Calculated properties

LAK on r2SCAN geometries predicts that an O atom (bonded to 2 Ga and 1 Zn; 2.71 Å from the defect) at an O vacancy holding one H (charge -1; as H on metal; the missing O was bonded to 2 Ga and 1 Zn; nearest metals Ga at 1.8 Å, Ga at 1.9 Å, Ga at 3.1 Å, Ga at 3.1 Å and Zn at 3.3 Å) in amorphous Ga-Zn-O with Ga:Zn = 2:1 (remark: such values missed their lab check; a learned potential made the glass; metals trap two of the electrons) has an electric quadrupole coupling constant C_Q of the O-17 nucleus of 5.62 MHz.

r2SCAN predicts that an O atom (bonded to 2 Ga and 1 Zn; 3.54 Å from the defect) at an O vacancy (charge +2; the missing O was bonded to 2 In and 2 Zn; nearest metals Zn at 2.1 Å, In at 2.2 Å, In at 2.3 Å, Zn at 2.5 Å and Ga at 2.7 Å) in amorphous InGaZnO4 quenched at 3 K/ps (remark: such values missed their lab check; a learned potential made the glass; includes a lasting rearrangement of the glass) has an electric quadrupole coupling constant C_Q of the O-17 nucleus of 5.52 MHz and an asymmetry ηQ of the quadrupole coupling tensor of 0.19.

LAK on r2SCAN geometries gives an O atom (bonded to 3 In and 1 Ga at 1.85 to 2.60 Å) in amorphous In-Ga-O with In:Ga = 3:1 (melt-quench model no. 5, without defects) (remark: such values missed their lab check; a learned potential made the glass) an electric quadrupole coupling constant C_Q of the O-17 nucleus of 3.60 MHz.

LAK on r2SCAN geometries predicts that an O atom (bonded to 1 In, 1 Ga and 1 Zn; 3.05 Å from the defect) at an O vacancy holding one H (charge -1; as H on metal; the missing O was bonded to 1 In, 2 Ga and 1 Zn; nearest metals Ga at 1.6 Å, Ga at 1.8 Å, Zn at 2.5 Å, In at 2.8 Å and Ga at 3.3 Å) in amorphous In-Ga-Zn oxide (In:Ga:Zn = 2:3:1) (remark: such values missed their lab check; a learned potential made the glass; metals trap two of the electrons, and in HSE06 such forms are almost never as stable as charge +1) has an electric quadrupole coupling constant C_Q of the O-17 nucleus of 4.26 MHz.

HSE06 on r2SCAN geometries predicts that an O atom (bonded to 2 In and 2 Ga; 3.71 Å from the defect) at an O vacancy holding one H (charge +1; as H on metal; the missing O was bonded to 3 In and 1 Ga; nearest metals Ga at 1.9 Å, In at 2.3 Å, In at 2.6 Å, In at 2.7 Å and Ga at 3.6 Å) in amorphous In-Ga-O with In:Ga = 1:1 (remark: such values missed their lab check; a learned potential made the glass) has an electric quadrupole coupling constant C_Q of the O-17 nucleus of 2.15 MHz.

LAK on r2SCAN geometries gives an O atom (of a hydroxyl; neighbours Ga at 1.87 Å (which has 4 O), In at 2.37 Å (6 O); H at 0.970 Å; 0.97 Å from the defect) at interstitial H (charge -1; as a hydroxyl; nearest metals Ga at 2.4 Å, In at 2.7 Å, Ga at 3.0 Å, Ga at 3.3 Å and Ga at 3.4 Å) in non-crystalline In–Ga–Zn oxide with [In]:[Ga]:[Zn] = 1:4:1 (remark: such values missed their lab check; a learned potential made the glass; metals trap two of the electrons, and in HSE06 such forms are almost never as stable as charge +1; includes a lasting rearrangement of the glass; the sign means little, as η is near 1) an electric quadrupole coupling constant C_Q of the O-17 nucleus of -6.54 MHz and an asymmetry ηQ of the quadrupole coupling tensor of 0.94.

LAK on r2SCAN geometries predicts that an O atom (bonded to 2 Ga and 1 Zn at 1.81 to 1.97 Å) in amorphous Ga-Zn oxide (Ga:Zn = 1:1) (defect-free, quenched sample 4) (remark: such values missed their lab check; a learned potential made the glass) has an electric quadrupole coupling constant C_Q of the O-17 nucleus of 4.53 MHz.

LAK on r2SCAN geometries gives an O atom (bonded to 4 In; 2.74 Å from the defect) at interstitial H (charge -1; as H on metal; nearest metals In at 1.9 Å, In at 2.7 Å, In at 2.9 Å, In at 3.1 Å and In at 3.2 Å) in amorphous In2O3 (remark: such values missed their lab check; a learned potential made the glass; usually not the lowest form at this charge) an electric quadrupole coupling constant C_Q of the O-17 nucleus of -3.14 MHz.

r2SCAN gives an O atom (bonded to 1 In and 3 Zn; 3.24 Å from the defect) at an O vacancy holding two H (charge 0; as two H on metals; the missing O was bonded to 4 Zn; nearest metals Zn at 1.7 Å, Zn at 2.0 Å, Zn at 2.5 Å, Zn at 3.1 Å and Zn at 3.4 Å) in amorphous In-Zn-O with In:Zn = 1:3 (remark: such values missed their lab check; a learned potential made the glass; includes a lasting rearrangement of the glass) an electric quadrupole coupling constant C_Q of the O-17 nucleus of -1.93 MHz and an asymmetry ηQ of the quadrupole coupling tensor of 0.48.

LAK on r2SCAN geometries gives an O atom (of a hydroxyl; neighbours Zn at 2.07 Å (which has 3 O), In at 2.24 Å (6 O), Zn at 2.25 Å (5 O); H at 0.966 Å; 0.97 Å from the defect) at interstitial H (charge -1; as a hydroxyl; nearest metals Zn at 2.6 Å, Zn at 2.7 Å, In at 2.7 Å, Ga at 3.0 Å and Zn at 3.2 Å) in amorphous In-Ga-Zn oxide (In:Ga:Zn = 2:1:2) (remark: such values missed their lab check; a learned potential made the glass; it may ionize in a larger cell; metals trap two of the electrons, and in HSE06 such forms are almost never as stable as charge +1; includes a lasting rearrangement of the glass) an electric quadrupole coupling constant C_Q of the O-17 nucleus of -7.28 MHz and an asymmetry ηQ of the quadrupole coupling tensor of 0.58.

r2SCAN with semicore states gives an O atom (bonded to 2 In and 2 Zn at 1.91 to 2.19 Å) in amorphous In-Zn oxide (In:Zn = 1:2) (defect-free, quenched sample 3) (remark: such values missed their lab check; a learned potential made the glass) an electric quadrupole coupling constant C_Q of the O-17 nucleus of 2.51 MHz.

HSE06 on r2SCAN geometries gives an O atom (bonded to 3 Ga; 3.68 Å from the defect) at interstitial H (charge -1; as H on metal; nearest metals Ga at 1.5 Å, Ga at 2.6 Å, Ga at 3.4 Å, Ga at 3.4 Å and Ga at 3.5 Å) in a-Ga2O3 (remark: such values missed their lab check; a learned potential made the glass; usually not the lowest form at this charge) an electric quadrupole coupling constant C_Q of the O-17 nucleus of 5.44 MHz.